[transition-state theory on optB88-vdW//r2SCAN+rVV10] bare TiN(100), MoCl5 adsorbed on a full inhibitor layer of acetic acid (bound by AcOH → C2H3O2* + ½ H2; 5.6 per nm²), 1.78 nm² cell, gas at 10 Pa (remark: not checked against measurements; each molecule is taken to wait as the bound ion; the adsorbed precursor is ionized, so this holds only at about one per cell; with estimated vibrations): base-10 logarithm of the equilibrium fractional coverage of the intact adsorbate at 400 °C, without reactions = -0.9
[transition-state theory on optB88-vdW//r2SCAN+rVV10] amorphous SiO2 after drying, with exposed, strained Si and a free OH coverage of 1.4 per nm², HfCl4 adsorbed on a full inhibitor layer of aniline (bound by aniline → C6H6N* + H*; 1.4 per nm²), 1.45 nm² slab cell, gas phase at 10 Pa (remark: not checked against measurements; one patch of a glass that a learned potential made; the slab has a lower form; with estimated vibrations): base-10 logarithm of the equilibrium fractional coverage of the intact adsorbate at 250 °C, without reactions = -2.5
[transition-state theory on optB88-vdW//r2SCAN+rVV10] OH-terminated disordered RuO2 layer on Ru(0001) at 3.8 OH/nm², modelling native ruthenium oxide, MoCl5 adsorbed on a full inhibitor layer of acetic acid (bound by AcOH + OH* → C2H3O2* + H2O; 3.8 per nm²), 1.57 nm² slab cell, gas phase at 10 Pa (remark: not checked against measurements; its electronic state is in doubt; one patch of a glass that a learned potential made; with estimated vibrations): base-10 logarithm of the equilibrium fractional coverage of the intact adsorbate at 400 °C, without reactions = -5.1
[transition-state theory on r2SCAN+rVV10] amorphous Si3N4 with 4.3 NH2 and 4.3 NH per nm², MoO2Cl2 adsorbed on a full inhibitor layer of benzoic acid (bound by PhCOOH + NH2* → C7H5O2* + NH3; 4.3 per nm²), less one molecule per cell,, 1.16 nm² cell, gas at 10 Pa (remark: not checked against measurements; one patch of a glass that a learned potential made; the slab has a lower form; with estimated vibrations): base-10 logarithm of the equilibrium fractional coverage of the intact adsorbate at 400 °C, without reactions = -8.7
[transition-state theory on optB88-vdW//r2SCAN+rVV10] clean molybdenum (110) surface, MoO2Cl2 adsorbed on a full inhibitor layer of pyrrole (bound by pyrrole → C4H4N* + ½ H2; 4.6 per nm²), 1.54 nm² slab cell, gas phase at 10 Pa (remark: not checked against measurements; the adsorbed precursor is ionized, so this holds only at about one per cell; with estimated vibrations): base-10 logarithm of the equilibrium fractional coverage of the intact adsorbate at 400 °C, without reactions = -6.8
[transition-state theory on rev-vdW-DF2//r2SCAN+rVV10] amorphous HfO2 with 6.7 OH per nm², MoCl5 adsorbed on a full inhibitor layer of aniline (bound by aniline + OH* → C6H6N* + H2O; 4.2 per nm²), less one molecule per cell,, 1.19 nm² cell, gas at 10 Pa (remark: not checked against measurements; one patch of a glass that a learned potential made; with estimated vibrations): base-10 logarithm of the equilibrium fractional coverage of the intact adsorbate at 400 °C, without reactions = -6.8
[transition-state theory on rev-vdW-DF2//r2SCAN+rVV10] a-Ta2O5 with a surface OH coverage of 4.7 per nm², MoCl5 adsorbed, 1.27 nm² slab cell, gas phase at 10 Pa (remark: not checked against measurements; includes a surface proton's move; one patch of a glass that a learned potential made; the slab has a lower form): base-10 logarithm of the equilibrium fractional coverage of the intact adsorbate at 250 °C, without reactions = 0.0
[transition-state theory on rev-vdW-DF2//r2SCAN+rVV10] model native oxide of Cu: Cu2O(100), bridging OH coverage 5.6 per nm², dicarbonyl(cyclopentadienyl)(ethyl)ruthenium adsorbed, 1.43 nm² slab cell, gas phase at 10 Pa (remark: not checked against measurements): base-10 logarithm of the equilibrium fractional coverage of the intact adsorbate at 250 °C, without reactions = -8.3